First-principles data

DFT (r2SCAN) predicts that ZrNb4Mo5 (space group P4/mmm) has a unscreened plasma energy of free electrons of 7.19 eV, a least unscreened plasma energy over polarisations of 6.27 eV, a lowest plasmon of 11.37 eV, a plasmonic quality −ε1/ε2 at 633 nm of 0.21, a sunlight absorbed by an opaque piece of 31 % and a daylight through a 10 nm film of 21 %.
DFT (r2SCAN) predicts that NbCuGe (space group P4/nmm) has a unscreened plasma energy of free electrons of 2.54 eV, a least unscreened plasma energy over polarisations of 2.47 eV, a lowest plasmon of 19.49 eV, a sunlight absorbed by an opaque piece of 44 %, a daylight through a 10 nm film of 22 % and a width of hyperbolic range of 0.00 eV.
DFT (r2SCAN) predicts that MgPt9Ga2 (space group P4/mmm) has a unscreened plasma energy of free electrons of 4.58 eV, a least unscreened plasma energy over polarisations of 4.09 eV, a lowest plasmon of 20.94 eV, a sunlight absorbed by an opaque piece of 39 %, a daylight through a 10 nm film of 11 % and a width of hyperbolic range of 0.00 eV.
DFT (r2SCAN) predicts that CoIr3 (space group Imm2) has a unscreened plasma energy of free electrons of 6.14 eV, a least unscreened plasma energy over polarisations of 5.49 eV, a plasmonic quality −ε1/ε2 at 633 nm of 0.18, a sunlight absorbed by an opaque piece of 30 %, a daylight through a 10 nm film of 10 % and a width of hyperbolic range of 0.00 eV.
DFT (r2SCAN) predicts that ScZr2AuN (space group P4/mmm) has a unscreened plasma energy of free electrons of 3.21 eV, a least unscreened plasma energy over polarisations of 2.32 eV, a lowest plasmon of 13.54 eV, a sunlight absorbed by an opaque piece of 49 %, a daylight through a 10 nm film of 21 % and a width of hyperbolic range of 0.00 eV.
DFT (r2SCAN) predicts that Sc2PdAl6 (space group P-3m1) has a unscreened plasma energy of free electrons of 4.31 eV, a least unscreened plasma energy over polarisations of 4.24 eV, a lowest plasmon of 15.67 eV, a plasmonic quality −ε1/ε2 at 633 nm of 0.16, a sunlight absorbed by an opaque piece of 38 % and a daylight through a 10 nm film of 21 %.
DFT (r2SCAN) predicts that TmAgSn (space group P63mc) has a unscreened plasma energy of free electrons of 2.08 eV, a least unscreened plasma energy over polarisations of 1.44 eV, a lowest plasmon of 13.22 eV, a sunlight absorbed by an opaque piece of 50 %, a daylight through a 10 nm film of 16 % and a width of hyperbolic range of 0.01 eV.
DFT (r2SCAN) gives CaNi2Al2 (space group P4/nmm) a unscreened plasma energy of free electrons of 4.87 eV, a least unscreened plasma energy over polarisations of 3.87 eV, a lowest plasmon of 13.75 eV, a plasmonic quality −ε1/ε2 at 633 nm of 0.59, a sunlight absorbed by an opaque piece of 30 % and a daylight through a 10 nm film of 32 %.
DFT (r2SCAN) gives La2Ni4In3 (space group Cmce) a unscreened plasma energy of free electrons of 2.87 eV, a least unscreened plasma energy over polarisations of 2.18 eV, a lowest plasmon of 12.59 eV, a sunlight absorbed by an opaque piece of 44 %, a daylight through a 10 nm film of 26 % and a width of hyperbolic range of 0.00 eV.
r2SCAN+rVV10 gives CuSbTe3 (space group P21/m) a unscreened plasma energy of free electrons of 3.02 eV, a least unscreened plasma energy over polarisations of 1.60 eV, a lowest plasmon of 16.60 eV, a sunlight absorbed by an opaque piece of 46 %, a daylight through a 10 nm film of 20 % and a width of hyperbolic range of 0.00 eV.
r2SCAN+rVV10 gives Sc2SnTe (space group I41/amd) a unscreened plasma energy of free electrons of 2.34 eV, a lowest plasmon of 15.65 eV, a sunlight absorbed by an opaque piece of 53 %, a daylight through a 10 nm film of 31 %, a width of hyperbolic range of 0.00 eV and a mean interband ε2 from 800 to 2500 nm of 20.
DFT (r2SCAN) gives VAuGa (space group P4/nmm) a unscreened plasma energy of free electrons of 3.70 eV, a least unscreened plasma energy over polarisations of 1.35 eV, a lowest plasmon of 13.45 eV, a sunlight absorbed by an opaque piece of 44 %, a daylight through a 10 nm film of 17 % and a width of hyperbolic range of 0.07 eV.
DFT (r2SCAN) predicts that Cu4GaSn (space group Cmcm) has a unscreened plasma energy of free electrons of 6.58 eV, a least unscreened plasma energy over polarisations of 5.44 eV, a lowest plasmon of 14.56 eV, a plasmonic quality −ε1/ε2 at 633 nm of 0.96, a sunlight absorbed by an opaque piece of 24 % and a daylight through a 10 nm film of 23 %.
DFT (r2SCAN) predicts that YCuPO (space group P4/nmm) has a unscreened plasma energy of free electrons of 3.61 eV, a least unscreened plasma energy over polarisations of 0.91 eV, a lowest plasmon of 1.67 eV, a width of clear window above plasmon of 0.27 eV, a sunlight absorbed by an opaque piece of 59 % and a daylight through a 10 nm film of 62 %.
DFT (r2SCAN) predicts that PrGa2Al2 (space group I4/mmm) has a unscreened plasma energy of free electrons of 5.52 eV, a least unscreened plasma energy over polarisations of 5.01 eV, a lowest plasmon of 13.98 eV, a plasmonic quality −ε1/ε2 at 633 nm of 0.14, a sunlight absorbed by an opaque piece of 36 % and a daylight through a 10 nm film of 17 %.
DFT (r2SCAN) gives Y5Ru4Sn (space group P4/mmm) a unscreened plasma energy of free electrons of 5.13 eV, a least unscreened plasma energy over polarisations of 3.16 eV, a lowest plasmon of 11.80 eV, a plasmonic quality −ε1/ε2 at 633 nm of 0.17, a sunlight absorbed by an opaque piece of 42 % and a daylight through a 10 nm film of 34 %.
DFT (r2SCAN) gives V4CrRu3 (space group Pmmm) a unscreened plasma energy of free electrons of 4.95 eV, a least unscreened plasma energy over polarisations of 4.38 eV, a lowest plasmon of 10.72 eV, a sunlight absorbed by an opaque piece of 38 %, a daylight through a 10 nm film of 9 % and a width of hyperbolic range of 0.00 eV.
DFT (r2SCAN) gives Pa2O4F (space group R-3m) a unscreened plasma energy of free electrons of 1.34 eV, a lowest plasmon of 15.46 eV, a sunlight absorbed by an opaque piece of 84 %, a daylight through a 10 nm film of 95 % and a mean interband ε2 from 800 to 2500 nm of 3.0.
r2SCAN+rVV10 gives Ba2Ag3BiSb4 (space group P-4m2) a unscreened plasma energy of free electrons of 3.95 eV, a least unscreened plasma energy over polarisations of 0.52 eV, a lowest plasmon of 11.12 eV, a sunlight absorbed by an opaque piece of 49 %, a daylight through a 10 nm film of 24 % and a width of hyperbolic range of 0.56 eV.
DFT (r2SCAN) gives SrIn3Al (space group I4mm) a unscreened plasma energy of free electrons of 4.30 eV, a least unscreened plasma energy over polarisations of 2.59 eV, a lowest plasmon of 11.25 eV, a sunlight absorbed by an opaque piece of 37 %, a daylight through a 10 nm film of 14 % and a width of hyperbolic range of 0.33 eV.
DFT (r2SCAN) predicts that Ca2HfZrP4 (space group P2/m) has a unscreened plasma energy of free electrons of 1.93 eV, a least unscreened plasma energy over polarisations of 1.68 eV, a lowest plasmon of 17.12 eV, a sunlight absorbed by an opaque piece of 59 %, a daylight through a 10 nm film of 37 % and a width of hyperbolic range of 0.00 eV.
DFT (r2SCAN) gives Sr2BiPoO6 (space group P21/c) a unscreened plasma energy of free electrons of 2.93 eV, a least unscreened plasma energy over polarisations of 2.79 eV, a lowest plasmon of 1.26 eV, an interband onset of 2.39 eV, a width of clear window above plasmon of 1.13 eV and a sunlight absorbed by an opaque piece of 73 %.
DFT (r2SCAN) predicts that TmRhIn (space group P-62m) has a unscreened plasma energy of free electrons of 3.37 eV, a least unscreened plasma energy over polarisations of 2.92 eV, a lowest plasmon of 13.67 eV, a plasmonic quality −ε1/ε2 at 633 nm of 0.12, a sunlight absorbed by an opaque piece of 40 % and a daylight through a 10 nm film of 32 %.
DFT (r2SCAN) gives Ca3Cu3Zn (space group Cmcm) a unscreened plasma energy of free electrons of 3.64 eV, a least unscreened plasma energy over polarisations of 2.36 eV, a lowest plasmon of 10.92 eV, a plasmonic quality −ε1/ε2 at 633 nm of 1.5, a sunlight absorbed by an opaque piece of 26 % and a daylight through a 10 nm film of 44 %.
DFT (r2SCAN) predicts that Y6IrCu5 (space group Cmmm) has a unscreened plasma energy of free electrons of 4.23 eV, a least unscreened plasma energy over polarisations of 4.13 eV, a lowest plasmon of 10.51 eV, a plasmonic quality −ε1/ε2 at 633 nm of 0.32, a sunlight absorbed by an opaque piece of 41 % and a daylight through a 10 nm film of 47 %.
DFT (r2SCAN) predicts that VB3 (space group Amm2) has a unscreened plasma energy of free electrons of 4.09 eV, a least unscreened plasma energy over polarisations of 3.26 eV, a plasmonic quality −ε1/ε2 at 633 nm of 0.05, a sunlight absorbed by an opaque piece of 40 %, a daylight through a 10 nm film of 25 % and a width of hyperbolic range of 0.00 eV.
DFT (r2SCAN) gives PdAu6In (space group P-6m2) a unscreened plasma energy of free electrons of 6.62 eV, a least unscreened plasma energy over polarisations of 6.35 eV, a plasmonic quality −ε1/ε2 at 633 nm of 1.0, a sunlight absorbed by an opaque piece of 28 %, a daylight through a 10 nm film of 33 % and a width of hyperbolic range of 0.00 eV.
DFT (r2SCAN) gives Ba2AlSi (space group Amm2) a unscreened plasma energy of free electrons of 1.66 eV, a least unscreened plasma energy over polarisations of 0.74 eV, a lowest plasmon of 9.87 eV, a sunlight absorbed by an opaque piece of 58 %, a daylight through a 10 nm film of 35 % and a width of hyperbolic range of 0.00 eV.
DFT (r2SCAN) gives Ba2PtAg2 (space group C2/m) a unscreened plasma energy of free electrons of 2.80 eV, a least unscreened plasma energy over polarisations of 2.45 eV, a sunlight absorbed by an opaque piece of 53 %, a daylight through a 10 nm film of 41 %, a width of hyperbolic range of 0.00 eV and a mean interband ε2 from 800 to 2500 nm of 20.
DFT (r2SCAN) gives CaLaCu2 (space group Fm-3m) a unscreened plasma energy of free electrons of 4.38 eV, a lowest plasmon of 9.98 eV, a sunlight absorbed by an opaque piece of 41 %, a daylight through a 10 nm film of 35 % and a mean interband ε2 from 800 to 2500 nm of 30.
DFT (r2SCAN) predicts that CaLaPt4Sn2 (space group P-6m2) has a unscreened plasma energy of free electrons of 5.12 eV, a least unscreened plasma energy over polarisations of 4.09 eV, a lowest plasmon of 12.70 eV, a plasmonic quality −ε1/ε2 at 633 nm of 0.35, a sunlight absorbed by an opaque piece of 39 % and a daylight through a 10 nm film of 42 %.
DFT (r2SCAN) gives Mg3Au2Zn (space group P4/mmm) a unscreened plasma energy of free electrons of 7.89 eV, a least unscreened plasma energy over polarisations of 7.24 eV, a lowest plasmon of 8.58 eV, a plasmonic quality −ε1/ε2 at 633 nm of 2.8, a sunlight absorbed by an opaque piece of 13 % and a daylight through a 10 nm film of 23 %.